When TeSe (P1) is calculated with r2SCAN + SOC (remark: The undoped crystal's own electrons and holes change the coefficient by 10 μV/K or more up to 10¹⁸ per cm³ at 600 K and up to 10¹⁹ at 900 K, and the second set's often at heavier doping and lower temperature too. Those values hang on the gap, and on giving electrons and holes the same relaxation time. r2SCAN usually makes a gap too narrow. HSE06 gives these bands a gap of 0.86 eV), the intrinsic Seebeck coefficient along the direction of highest electrical conductivity at 300 K is -114 μV/K, the intrinsic Seebeck coefficient along the direction of highest electrical conductivity at 600 K is 51 μV/K and the undoped Seebeck coefficient along the second-best conducting direction at 900 K is 17 μV/K.
We ran r2SCAN with HSE06 band edges on O on N's site in SrC2O2N2 (R3c) (site 18b at 0.04 0.13 0.38, in equilibrium with the phases into which the crystal would decompose) and found that its formation energy (charge +1, Fermi level at VBM) is -0.97 eV.